Simulation summary

thermal ALD of RhSi on Si-terminated MnP-type RhSi(011) (axes b < a < c) from Rh(CH2CHCH2)(CO)2, then SiH3N(CH3)2, doses: 10 Pa for 2 s then 100 Pa for 10 s, with 5 s purges by a mean-field microkinetic model on optB88-vdW//rev-vdW-DF2 (worse than guessing on published processes) (remark: this model missed its lab check; growth from the precursor alone may be false; the model has no sink for the precursor's carbon, so any that stays limits growth; self-limited growth, with solid Si3N4 favoured) -> net Rh growth per cycle (200 °C) 1.1 atoms/nm², net Si growth per cycle (200 °C) 1.5 atoms/nm²
Si-O bond-breaking reaction of water with the borosilicate glass model SiF3-OB(OH)2 in aqueous solution, in neat water with 3 additional explicit waters, associative route by ωB97M-V/SMD//B3LYP-D4 (remark: this method missed its lab check) -> Gibbs energy barrier at 25 °C (largest rise from the reactants or any minimum reached first) 28.6 kJ/mol, log10 of the Eyring rate per bond in s⁻¹ (25 °C, in pure water) 7.8